## ZnF₂(110)/tetragonal GeO₂(100)
r2SCAN+rVV10 results
work of separation: 1.28 J m-2
minimum atom–atom distance between film and substrate: 1.83 Å
interfacial dipole energy: -0.119 eV

## I4/mmm In(110) on Fm-3m RbI(110), fit 3
r2SCAN+rVV10 results
remark: this method failed a lab check: work of separation
work of separation: 0.263 J m-2

## Fd-3m Ge(110) on R-3m RbHoSe2(0001)
r2SCAN+rVV10 results
work of separation: 0.313 J m-2
minimum atom–atom distance between film and substrate: 3.61 Å
interfacial dipole energy: 2.91 eV

## Fm-3m Au(111) on I41/a CaMoO4(112)
r2SCAN+rVV10 results
remark: this method failed a lab check: work of separation
work of separation: 0.483 J m-2

## Si(110)/SiC₂N₄(110)
r2SCAN+rVV10 results
work of separation: 0.882 J m-2
minimum atom–atom distance between film and substrate: 1.85 Å
interfacial dipole energy: 0.613 eV

## RuAl(111)/cubic ZrO₂(111)
r2SCAN+rVV10 results
remark: this method failed a lab check: work of separation
work of separation: 1.85 J m-2

## TaSb₂(001)/monoclinic ZrO₂(11-1)
r2SCAN+rVV10 results
remark: this method failed a lab check: work of separation
work of separation: 1.61 J m-2

## F-43m AlSb(110) on F-43m ScAuSn(110)
r2SCAN+rVV10 results
work of separation: 1.94 J m-2
minimum atom–atom distance between film and substrate: 2.71 Å
interfacial dipole energy: -0.113 eV

## ZnTe(110)/InI(010)
r2SCAN+rVV10 results
work of separation: 0.221 J m-2
minimum atom–atom distance between film and substrate: 2.74 Å
interfacial dipole energy: 0.345 eV

## Zr(0001) bonded to fluorite-structured ThO₂(111)
r2SCAN+rVV10 results
remark: this method failed a lab check: a work of adhesion's change between two substrates
work of separation: 1.57 J m-2
W_adh (upper limit 2 × metal surface energy): 1.57 J m-2
equilibrium contact angle: 101 degrees

## P63/mmc Zr(0001) on Pm-3m TmIn3(111)
r2SCAN+rVV10 results
work of separation: 2.90 J m-2
minimum atom–atom distance between film and substrate: 3.10 Å
Φ(film) − Φ(substrate): 0.261 eV

## LiH(100)/cubic PbTiO₃(100)
r2SCAN+rVV10 results
work of separation: 1.46 J m-2
minimum atom–atom distance between film and substrate: 1.97 Å
interfacial dipole energy: -0.214 eV

## MgF₂(100)/PbZrO₃(011)
r2SCAN+rVV10 results
work of separation: 0.947 J m-2
minimum atom–atom distance between film and substrate: 2.01 Å
interfacial dipole energy: 0.982 eV

## Mo₂N(001)/tetragonal GeO₂(110), coincidence cell 2
r2SCAN+rVV10 results
remark: this method failed a lab check: work of separation
work of separation: 2.38 J m-2

## NiWO₄(120)/BaNiO₃(10-10)
r2SCAN+rVV10 results
work of separation: 0.986 J m-2
minimum atom–atom distance between film and substrate: 2.02 Å
interfacial dipole energy: 3.03 eV

## NaTlO₂(10-14)/orthorhombic BaTiO₃(010)
r2SCAN+rVV10 results
work of separation: 0.859 J m-2
minimum atom–atom distance between film and substrate: 1.77 Å
interfacial dipole energy: -1.42 eV

## NiWO₄(010)/ZnWO₄(010), coincidence cell 2
r2SCAN+rVV10 results
work of separation: 1.65 J m-2
minimum atom–atom distance between film and substrate: 2.09 Å
interfacial dipole energy: 0.183 eV

## Fm-3m CaF2(111) on P-3m1 ZrSe2(0001)
r2SCAN+rVV10 results
work of separation: 0.293 J m-2
minimum atom–atom distance between film and substrate: 3.37 Å
interfacial dipole energy: 0.401 eV

## cubic ZnS(100)/tetragonal HfO₂(100)
r2SCAN+rVV10 results
work of separation: 1.24 J m-2
minimum atom–atom distance between film and substrate: 1.95 Å
interfacial dipole energy: 1.09 eV

## Pa-3 FeS2(100) on Cmc21 HfGeTe4(010)
r2SCAN+rVV10 results
work of separation: 0.433 J m-2
minimum atom–atom distance between film and substrate: 2.61 Å
interfacial dipole energy: 0.446 eV

## PbS(100)/CsPbF₃(100)
r2SCAN+rVV10 results
work of separation: 0.376 J m-2
minimum atom–atom distance between film and substrate: 2.64 Å
interfacial dipole energy: 1.69 eV

## Pm-3m SrTiO3(100) on F-43m BeSe(110)
r2SCAN+rVV10 results
work of separation: 0.547 J m-2
minimum atom–atom distance between film and substrate: 1.50 Å
interfacial dipole energy: -0.708 eV

## MoB₂(01-12)/SnO₂(110)
r2SCAN+rVV10 results
remark: this method failed a lab check: work of separation
work of separation: 2.03 J m-2

## NbGe₂(10-10)/Ge(110)
r2SCAN+rVV10 results
remark: this method failed a lab check: work of separation
work of separation: 2.09 J m-2

## P-3m1 Pd3P2S8(0001) on Fd-3m Ge(111)
r2SCAN+rVV10 results
work of separation: 0.223 J m-2
minimum atom–atom distance between film and substrate: 2.41 Å
interfacial dipole energy: 0.371 eV

## Ru(0001)/TiSb₂(112)
r2SCAN+rVV10 results
work of separation: 3.33 J m-2
minimum atom–atom distance between film and substrate: 2.58 Å
Φ(film) − Φ(substrate): 0.540 eV

## MgTe(10-10)/PbTi₃O₇(001), coincidence cell 2
r2SCAN+rVV10 results
work of separation: 0.712 J m-2
minimum atom–atom distance between film and substrate: 1.90 Å
interfacial dipole energy: 1.11 eV

## P21/c TaON(11-1) on P21/c HfO2(11-1)
r2SCAN+rVV10 results
work of separation: 3.18 J m-2
minimum atom–atom distance between film and substrate: 1.98 Å
interfacial dipole energy: 0.325 eV

## Fm-3m LaBi(100) on P42/mnm SnO2(100), fit 2
r2SCAN+rVV10 results
remark: this method failed a lab check: work of separation
work of separation: 1.63 J m-2

## ZnO(10-10)/TaON(100)
r2SCAN+rVV10 results
work of separation: 1.03 J m-2
minimum atom–atom distance between film and substrate: 1.89 Å
interfacial dipole energy: -0.455 eV

## Ru(0001) bonded to rock salt-structured TaC(110)
r2SCAN+rVV10 results
work of separation: 5.15 J m-2
W_adh (upper limit 2 × metal surface energy): 5.15 J m-2
equilibrium contact angle: 53.9 degrees
interfacial spacing d: 2.04 Å

## ScSe(100)/Ru(10-10)
r2SCAN+rVV10 results
work of separation: 2.85 J m-2
minimum atom–atom distance between film and substrate: 2.47 Å
Φ(film) − Φ(substrate): -1.87 eV